r2SCAN+rVV10 run on NaAu2Bi (P6/mmm) finished: ρ = 7.86 g/cc, energy relative to the most stable decomposition products = 354 meV atom⁻¹, cohesive energy of the solid = 2.72 eV atom⁻¹, density of states at the Fermi level = 0.24 per eV per atom